First-principles data

r2SCAN+D3(BJ) gives VMo3Te5S3 (Pm) a mean distance from Te to its 3 nearest neighbours of 2.729 Å and a mean distance from S to its 3 nearest neighbours of 2.431 Å.
r2SCAN+D3(BJ) gives Ga8TeSSe6 (Cm) a mean distance from Te to its 3 nearest neighbours of 2.604 Å and a mean distance from S to its 3 nearest neighbours of 2.373 Å.
PBE+D3(BJ) predicts that Sn2S3Te (Pm) has a mean distance from Te to its 3 nearest neighbours of 2.921 Å.
PBE+D3(BJ) gives monoclinic Bi2Sb2Se3TeS2 (Pm, monoclinic) a mean distance from Te to its 3 nearest neighbours of 3.011 Å and a mean distance from S to its 3 nearest neighbours of 2.815 Å.
GGA-PBEsol gives monoclinic Au2PTe3I2 (Pm, monoclinic) a mean distance from Te to its 3 nearest neighbours of 2.695 Å and a mean distance from P to its 3 nearest neighbours of 2.470 Å.